Computed values

tetragonal NaFeP [#129] by LDA (remark: doubtful: it includes the strain energy of another functional's geometry) → formation energy -0.6 eV per atom
monoclinic Ti$_3$TaMn$_4$ [#12] by PET-OMat-S (machine-learned potential) → transverse speed of sound in a polycrystal 2.798 km/s, elastic Debye temperature 392.2 K
trigonal Cd$_2$Al$_2$Se$_3$Te$_2$ [#164], lattice fixed to that of Mg$_2$Al$_2$Se$_3$Te$_2$ by HSE06+D3 → computed band gap 1.7 eV
α-CF4 [C2/c], at 0.5 GPa by optB86b-vdW → computed smallest direct gap 9.595 eV
orthorhombic Sr$_2$Ag$_2$SeTeF$_2$ [#35] by SevenNet-0 (machine-learned potential) → shear modulus (Hill average) 16.11 GPa, Young's modulus (Hill average) 43.42 GPa, highest zone-centre vibration of the computed cell 268.1 cm⁻¹, energy relative to the P4mm order 2.772 meV/atom, Poisson's ratio (Hill average) 0.347, longitudinal speed of sound in a polycrystal 3.391 km/s
TiS$_2$, ultrathin sheet by PBEsol → work function 5.7 eV
rhombohedral VSeS [#166] by PBEsol+DMFT → largest lasting moment of a d shell in the paramagnet 0.476 μB, largest instantaneous moment of a d shell 1.901 μB, mass enhancement of the quasiparticles 1.454
La2SnBr2 [R-3m] by TPSS (remark: doubtful: the gap is so narrow that the bands may be inverted) → hole mass (harmonic mean over directions) 0.654 m_e
triclinic C$_8$H$_8$O$_2$Te$_2$ [#2] by r²SCAN+D3(BJ) → volume 12 Å³ per atom
rhombohedral RbBiCl$_6$ [#166] by GW (G0W0 from HSE06) → computed smallest direct gap 3.573 eV
orthorhombic ScAgAlSn [#47] by LDA → volume 18 Å³ per atom
tetragonal Zr$_8$Mo [#139] by PBEsol → volume 21 Å³ per atom